- tetragonal BaTiO3 (P4mm), Pd on Ba's site: DFT-HSE06 (remark: the perfect host is probably unstable at 0 K) nearest-neighbor Pd-O distance (charge state -1) 2.17 Å, off-center displacement of Pd (charge state -1) 0.55 Å, nearest-neighbor Pd-O distance (charge state -2) 2.65 Å, off-center displacement of Pd (charge state -2) 0.49 Å
- alpha-quartz GeO2, Pd(Ge) defect: DFT-r2SCAN nearest-neighbor Pd-O distance (charge state 0) 1.91 Å, off-center displacement of Pd (charge state 0) 0.17 Å, nearest-neighbor Pd-O distance (charge state -1) 1.96 Å, off-center displacement of Pd (charge state -1) 0.66 Å, nearest-neighbor Pd-O distance (charge state -2) 2.00 Å, off-center displacement of Pd (charge state -2) 0.10 Å
- tausonite (SrTiO3), Pd(i) defect: DD-RSH-CAM (remark: this charge state isn't settled) nearest-neighbor Pd-O distance (charge state +4) 1.93 Å, nearest-neighbor Pd-O distance (charge state +2) 1.98 Å, nearest-neighbor Pd-O distance (charge state +1) 2.13 Å, nearest-neighbor Pd-O distance (charge state 0) 2.09 Å
- cubic La2O3, Pd(i) defect: DFT-r2SCAN nearest-neighbor Pd-O distance (charge state +4) 2.07 Å, nearest-neighbor Pd-O distance (charge state +3) 2.09 Å, nearest-neighbor Pd-O distance (charge state +2) 2.10 Å, nearest-neighbor Pd-O distance (charge state 0) 2.05 Å, nearest-neighbor Pd-La distance (charge state -3) 2.67 Å
- HfZrO4 (Cmmm), Pd(Zr) defect: DFT-r2SCAN nearest-neighbor Pd-O distance (charge state -3) 2.19 Å, off-center displacement of Pd (charge state -3) 0.00 Å, nearest-neighbor Pd-O distance (charge state -4) 2.01 Å, off-center displacement of Pd (charge state -4) 1.23 Å